Simulation summary

cubic ruthenium monosilicide (RuSi) in No. 221, carbon trapped by the ruthenium vacancy, C next to 2 Si and 3 Ru | r2SCAN | vibrational energy ħω of C in the fixed host (lowest of three modes): 57 meV | vibrational energy ħω of C in the fixed host (middle of three modes): 70 meV | vibrational energy ħω of C in the fixed host (highest of three modes): 126 meV
Rh in Fm-3m, interstitial C, most stable site, C next to 6 Rh | r2SCAN | vibrational energy ħω of C in the fixed host (lowest of three modes): 70 meV | vibrational energy ħω of C in the fixed host (middle of three modes): 70 meV | vibrational energy ħω of C in the fixed host (highest of three modes): 70 meV
orthorhombic titanium monosilicide (TiSi) in No. 62, carbon interstitial defect, another low site, C next to 4 Ti and 2 Si, 1.78 Å from the nearest ideal Ti site | r2SCAN | vibrational energy ħω of C in the fixed host (lowest of three modes): 55 meV | vibrational energy ħω of C in the fixed host (middle of three modes): 59 meV | vibrational energy ħω of C in the fixed host (highest of three modes): 90 meV